DFT results

crystal & symmetry & case & method & result \\
\hline
tetragonal CuZn$_8$ & I4/mmm & Mg-on-Zn substitution (next to 2 Cu and 10 Zn), site fraction 1/24 & hybrid DFT (HSE06) & density of states within about 0.4 eV of the Fermi level 0.277 states/eV per atom \\
MgZr2Pt2 & P4/mbm & neutral Pt-on-Zr antisite, 30-atom cell & HSE12 & density of states within about 0.4 eV of the Fermi level 0.468 states/eV per atom \\
Sr2Zn6Ga3 & P-62m & - & rev-vdW-DF2 & density of states within about 0.4 eV of the Fermi level 0.413 states/eV per atom \\
triclinic SrPd$_2$Bi$_2$ & P$\bar{1}$ & neutral antisite Sr on the Bi sublattice (4-fold site), 30-atom host supercell & BEEF-vdW & density of states within about 0.4 eV of the Fermi level 0.470 states/eV per atom \\
Sr2NiZn2P3 & P63/mmc & Ba substituting for Sr, 1 in 12 & DFT (r2SCAN) & density of states within about 0.4 eV of the Fermi level 0.314 states/eV per atom; largest spin moment on one atom 0.244 μB \\
Ra2CuPoO6 & Fm-3m & - & r²SCAN+rVV10 & density of states within about 0.4 eV of the Fermi level 0.293 states/eV per atom \\
rhombohedral PtPd$_3$Al$_3$Si & R3 & Ni-on-Pt substitution, site fraction 1/4 & DFT-PBEsol & density of states within about 0.4 eV of the Fermi level 0.249 states/eV per atom \\
hexagonal SrPd$_6$Sb$_4$ & P$\bar{6}$m2 & neutral vacancy on the Pd sublattice (11-fold site), 33-atom host supercell & GAM & density of states within about 0.4 eV of the Fermi level 0.505 states/eV per atom \\
rhombohedral ordered Si$_{0.25}$Ge$_{8.75}$C & R3m & - & GFN1-xTB (tight binding) & density of states within about 0.4 eV of the Fermi level 0.133 states/eV per atom \\
CaCoGa4 & P21/m & Al substituting for Co, 1 in 4 & HISS & density of states within about 0.4 eV of the Fermi level 0.285 states/eV per atom \\
C15 ZrCo$_2$ & - & Hf-on-Zr substitution, site fraction 1/8 & DFT-PBEsol & density of states within about 0.4 eV of the Fermi level 1.270 states/eV per atom \\
HfZrNb2N4 & P3m1 & neutral Hf vacancy, 32-atom cell & hybrid DFT (HSE06) & density of states within about 0.4 eV of the Fermi level 0.239 states/eV per atom \\
monoclinic SrAu$_8$Ag$_3$ & Cm & Li-on-Ag substitution (next to 3 Ag, 12 Au and 1 Sr), site fraction 1/9 & AM05 & density of states within about 0.4 eV of the Fermi level 0.248 states/eV per atom \\
In3Ga3N4As2 & P3m1 & neutral In vacancy (site 2 of 3), 36-atom cell & DFT (LDA) & density of states within about 0.4 eV of the Fermi level 0.127 states/eV per atom \\
trigonal SrMgIrO$_6$ & P312 & - & LAK & density of states within about 0.4 eV of the Fermi level 0.536 states/eV per atom \\
tetragonal LaRhNiSi$_2$ & I$\bar{4}$m2 & Al-on-Ni substitution, site fraction 1/5 & DFT-PBEsol & density of states within about 0.4 eV of the Fermi level 0.693 states/eV per atom \\